Computed values

Q: What does PBEsol give for PuCo$_2$ (Fd$\bar{3}$m) (remark: doubtful)?
A: The lattice parameter a is 6.922 Å.
When it is measured, a = 7.061 Å (MgCu2 type).